First-principles data

* V-doped 4H-SiC (P6₃mc, 3.0×10²¹ cm⁻³, 6.25% of Si sites substituted), periodic array of neutral dopants, site beside 4 C (quasi-cubic), at the undoped r2SCAN lattice, site symmetry 3m: r2SCAN (remark: not checked against measurements) interatomic distance from V averaged over its first nearest neighbors (1NN) 1.955 Å, shortest V nearest-neighbor distance 1.946 Å, largest distance from V to a nearest neighbor 1.983 Å, distance of V from the ideal lattice position 0.03 Å, magnetic moment per dopant atom 1 μB, mean NN distance dNN of the replaced atom (undoped host) 1.885 Å